formula, space group, case, method, density of states N(E) averaged over approximately E_F ± 0.4 eV [states/eV per atom]
TaW4MoAs6, P3m1, -, TPSS, 0.979
CoTaTe2, P2_1/c, at 1.5 GPa, rev-vdW-DF2, 0.754
B2Al6N4Sb3As, Cm, -, r²SCAN, 0.170
Co2MoTi3Si2Ge, Amm2, -, HSE12, 0.322